Computed values

| Crystal | Case | Functional | Remark | Equilibrium charge state for any Fermi level position in the Si gap [e] |
|---|---|---|---|---|
| near-interface In_Si–H complex in SiO2/Si(001) model 3 | 3.4 Å into the Si from interface 1 | HSE | one site in one model; shallow levels aren't counted | 0.00 |